DFT results

Ga substituting for In in free-standing monolayer InSe
functional: dielectric-dependent range-separated hybrid r²SCAN
remark: the defect holds the carrier little better than the perfect sheet does; such values missed their lab check
trap level Et − Ev (2+/+): -0.18 eV
trap depth Ec − Et (2+/+): 3.36 eV
ε(+2/+1) vs. vacuum: -7.12 eV
trap level Et − Ev (+/0): 0.24 eV
donor ionization energy (+/0): 2.93 eV
ε(+1/0) vs. vacuum: -6.70 eV

Si-doped Σ13 (320)[001] symmetric tilt GB in fcc Cu, substituted for Cu, areal solute concentration 4.34 atoms/nm²
functional: PBEsol + Landauer transport
remark: the same calculation in r2SCAN missed its lab check on pure metals' clean boundaries; may not be converged
additional specific resistance due to the solute: 0.2 fΩ m²
RA: 0.316 fΩ m²
mean electron reflection probability: 26.9 %
ballistic Landauer conductance per unit area: 0.8521 ×10¹⁵ S/m²

amorphous 1:3:2 indium-gallium-zinc oxide, O atom (neighbours Zn at 1.89 Å (which has 4 O), In at 2.03 Å (6 O), In at 2.18 Å (5 O)), defect-free quenched configuration #1, spectral broadening 1 eV, measured ZnO peak used as the energy calibration standard
functional: LAK with a full core hole on r²SCAN geometries
remark: such values missed their lab check; a learned potential made the glass
O K-edge absorption threshold (taken at a cross-section of 0.25 Mb): 531.27 eV
center of mass of the O K-edge XAS spectrum between 528 and 548 eV: 538.25 eV
O K-edge NEXAFS peak position (1st of 3): 532.7 eV
photon energy of O K-edge absorption peak 2 of 3: 535.1 eV
O K-edge absorption peak energy (3rd of 3 peaks): 539.3 eV

AlN (P6_3mc), WZ structure, constant hydrostatic P = 8 GPa, tension ∥ [2-1-10], other σij relaxed, σ and ε referenced to the hydrostatic state at P
functional: DFT-r2SCAN
lateral strain ε_lat parallel to [0001] at 1% axial extension: -0.2 %
lateral strain ε_lat parallel to [0001] at 2.5% axial extension: -0.6 %
lateral strain ε_lat parallel to [0001] at 5% axial extension: -1.3 %
lateral strain ε_lat parallel to [0001] at 7.5% axial extension: -2.0 %
lateral strain ε_lat parallel to [0001] at 10% axial extension: -2.9 %
lateral strain ε_lat parallel to [0001] at 12.5% axial extension: -4.1 %